DFT results

crystal & space group & system & method & remark & result \\
\hline
CH3CHO* → CH2CHO* + H* on Cu(111) & - & - & rev-vdW-DF2 & this method missed its lab check & activation barrier from the adsorbed reactant 0.98 eV; energy of the transition state relative to the gas-phase reactant 0.62 eV \\
diamond cubic silicon & - & substitutional Sb impurity next to a substitutional Se impurity, net spin moment: 0 μB for charge +1, 1 μB for charge 0 & DFT-r2SCAN & it has rearranged away from the named sites; depends on the cell's size; from an extrapolated curve; such barriers missed their lab check, and real ones can be far lower & classical capture barrier from the configuration-coordinate curves (electron capture at charge +1) 0.03 eV \\
amorphous phase of In-Ga-Zn-O with 5:1:3 cation stoichiometry & - & Zn atom (bonded to 4 O at 1.91 to 2.07 Å), quenched, defect-free, sample ID 1 & LAK on r²SCAN geometries & such values missed their lab check; a learned potential made the glass & quadrupole coupling C_Q of ⁶⁷Zn -23.3 MHz \\
the gas-phase dissociative ionization e⁻ + ZnCl(OEt) → Zn(OEt) + Cl⁺ + 2 e⁻ & - & - & ωB97M-V//ωB97X-D3(BJ) & not checked against measurements & thermochemical threshold energy at 0 K 17.50 eV \\
m-zirconium oxide & - & C substituting for O next to C substituting for O, charge -2, on the O site with 4 Zr at 2.15 to 2.27 Å and the O site with 3 Zr at 2.05 to 2.16 Å, atom: Zr with 5 O at 2.04 to 2.51 Å and 2 C at 2.13 to 2.19 Å, 2.1 Å from the defect & r²SCAN ΔSCF & such values missed their lab check, which had only other elements; less sure, as charge may have moved towards the hole & core-level Zr 3d binding-energy shift (relative to the perfect crystal) -2.17 eV; final-state (screening) part of the Zr 3d shift (relative to the perfect crystal) -0.52 eV \\
RuSi & Pm-3m & free-standing 1.9 nm thick (100) film, 13 atomic layers, both faces Si-terminated, 300 K, current along [010] & PBEsol on rescaled r²SCAN geometries & not checked against measurements & ballistic conductance per width (Fermi level shifted by -0.2 eV) 14.4 G₀/nm; ballistic conductance per width (Fermi level shifted by -0.1 eV) 16.1 G₀/nm; ballistic conductance per width (Fermi level shifted by +0.1 eV) 14.7 G₀/nm; ballistic conductance per width (Fermi level shifted by +0.2 eV) 12.7 G₀/nm \\
non-crystalline InGaZnO4 & - & Zn atom (bonded to 5 O; 3.89 Å from the defect) at an O vacancy holding one H (charge -1; as H on metal; the missing O was bonded to 1 In, 1 Ga and 1 Zn; nearest metals Zn at 2.0 Å, In at 2.1 Å, Ga at 2.2 Å, Ga at 2.6 Å and Ga at 2.9 Å) & DFT-r2SCAN & such values missed their lab check; a learned potential made the glass; it may ionize in a larger cell; metals trap two of the electrons, and in HSE06 such forms are almost never as stable as charge +1 & quadrupole coupling C_Q of ⁶⁷Zn -27.4 MHz; field-gradient asymmetry η 0.63 \\
migration of the cyclic ligand from Ti(cyclo[CCHCHCHCHCH])* onto the N/Ti-terminated TiN(100) surface, leaving a bare Ti adatom & - & - & RPBE//rev-vdW-DF2 & no saddle was found on the path; the top lies below the separated reactants or products & energy of the proposed path's top above the adsorbed reactant 1.44 eV \\